DFT results

| Compound | Space group | Theory | Remark | B_0 [GPa] |
|---|---|---|---|---|
| ZnPSeS2 | C2/m | PET-OMAD-S+D3(BJ) (machine-learned potential) | - | 43 |
| Ba2ZrPtO6 | Fm-3m | PET-OMat-S (machine-learned potential) | - | 157 |
| VPd2Cu | P4/mmm | r2SCAN meta-GGA | - | 191 |
| BaSr2Ca3As6 | R32 | GGA-PBEsol | - | 44 |
| Ga2Al4InP7 | Cm | PET-OMat-S (machine-learned potential) | - | 77 |
| CuSnSbTe | R3m | PET-MAD-S 1.6 (machine-learned potential) | - | 47 |
| Sn2AsTe | R-3m | SevenNet-0 (machine-learned potential) | - | 39 |
| MgGeAs2 | I-42d | GGA-PBEsol | - | 57 |
| CaVO2H | P4/mmm | GGA-PBEsol | not the ground state; doubtful | 161 |
| MoRhCu4 | F-43m | GGA-PBEsol | - | 221 |
| Ga3Al2Bi3Sb2 | C2 | PET-OMat-S (machine-learned potential) | - | 40 |
| HfZrMoRh | P4mm | HSE06 hybrid DFT | - | 176 |
| Ti3ZrRu4 | Pmmm | GGA-PBEsol | - | 222 |
| BaPdInAl2 | I4mm | GGA-PBEsol | - | 64 |
| SrCuSeF | P4/nmm | r2SCAN meta-GGA | - | 68 |
| Li3Lu3ZnAg2 | P-6 | GGA-PBEsol | - | 54 |
| NaMgRhH6 | F-43m | AM05 | - | 52 |
| Cs3SeO4F | P-43m | SevenNet-0 (machine-learned potential) | - | 20 |
| Sc2MnAgC | P4/mmm | MACE-MPA-0 (machine-learned potential) | - | 74 |
| Ti6AuPd | Pm-3 | PET-OMAD-S (machine-learned potential) | - | 134 |
| Cd2PbSe2S2 | Fmm2 | GGA-PBEsol | - | 24 |
| CuAuAgIn | I-4m2 | GGA-PBEsol | - | 126 |
| RbAuH2 | R-3m | GGA-PBEsol | - | 11 |
| B5N2P2As | Imm2 | MACE-MPA-0 (machine-learned potential) | doubtful: it relaxed to a cell whose proportions differ from the given one's by over 8% | 217 |